DFT results

We ran DFT (PBE) on a sheet of TiZrPTe2 (+1.2% uniaxial strain in its plane, at right angles to a shortest lattice vector) and found that its theoretical band gap is 0.00 eV.
We ran GW (G₀W₀@LDA) on rhombohedral barium titanate in #160 (-2% uniaxial strain along [0001]) and found that its theoretical band gap is 4.14 eV. Experimentally, BaTiO3 (perovskite) has a band gap of 3.2 eV (approximate, undoped).
When GeSi2O6 in C222 (-2.25% biaxial strain in the (001) plane, other dimensions held) is calculated with DFT (PBEsol), the theoretical band gap is 4.76 eV.
When InAlN2 in Pmc21 is calculated with optB86b-vdW, the theoretical band gap is 1.27 eV. When Al0.5In0.5N (alloy, wurtzite, P63mc) is measured, the optical gap is 2.56 eV (film, sputtered on sapphire, degenerate n-type 10^20-10^21 cm-3, Burstein-Moss shifted).
We ran HSE06@PBE on Al₅BN₆ in #146 (+2.4% uniaxial strain along [0001], other dimensions held) and found that its theoretical band gap is 5.62 eV.
When C₄Mo₃Si₂Ti₃ in #156 (-0.8% biaxial strain in the (0001) plane) is calculated with DFT (PBE), the theoretical band gap is 0.00 eV.
When Al₂InN₈Sc₃Y₂ in #25 is calculated with HSE06+D3(BJ)-ATM, the theoretical band gap is 1.74 eV.
When AuOTeY in #156 is calculated with DFT (PBE), the theoretical band gap is 0.00 eV.
We ran HSE06 hybrid DFT on Br₆K₂ScTl in #225 and found that its theoretical band gap is 3.83 eV.
We ran rev-vdW-DF2 on CSi₇ in #215 and found that its theoretical band gap is 0.00 eV.
We ran RPBE on CGeO₄ in #5 (at 5 GPa) and found that its theoretical band gap is 3.07 eV.
We ran HSE06 hybrid DFT on BiLaTe₃ in #63 (remark: doubtful: the step to a band edge, which was taken from another method's bands, may not hold here) and found that its theoretical band gap is 0.52 eV.
We ran HSE06 hybrid DFT on a sheet of VBr3 (+1% biaxial strain in its plane) and found that its theoretical band gap is 2.28 eV.
When MgCdTe2 in P3m1 (+4.5% shear strain between [1-100] and [0001]) is calculated with DFT-LDA, the theoretical band gap is 1.22 eV.
When Cd₅MgSe₃Te₃ in #156 (-0.5% uniaxial strain along [0001]) is calculated with DFT (PBEsol), the theoretical band gap is 0.33 eV.
We ran DFT (PBE) on Al₂O₆TiY in #164 (+6.75% shear strain between [1-100] and [0001]) and found that its theoretical band gap is 0.00 eV.
When Sn3S2Se4 in R3 (at 2 GPa) is calculated with HSE06@PBE, the theoretical band gap is 0.98 eV.
When SnSi7C8 in P3m1 (+1.6% biaxial strain in the (0001) plane) is calculated with revPBE+D3(BJ), the theoretical band gap is 1.14 eV.
When Mg₃O₄Zn in #166 is calculated with r2SCAN meta-GGA, the theoretical band gap is 3.83 eV.
When CoNi₆Pt in #123 is calculated with DFT-LDA, the theoretical band gap is 0.00 eV.
When hexagonal gallium nitride is calculated with GW (G₀W₀@PBE), the theoretical band gap is 2.62 eV. When it is measured, the band gap is 3.4 eV (2H).
When high quartz (silica) (+3% biaxial strain in the (10-10) plane) is calculated with revPBE, the theoretical band gap is 5.56 eV. As measured, unstrained SiO2 (amorphous, fused silica) has a band gap of 9.0 eV (298 K).
When LiMg in R-3m is calculated with vdW-DF-cx, the theoretical band gap is 0.00 eV.
When As₂CaMg₂ in #164 (+0.8% biaxial strain in the (0001) plane) is calculated with HSE06@PBE, the theoretical band gap is 1.86 eV.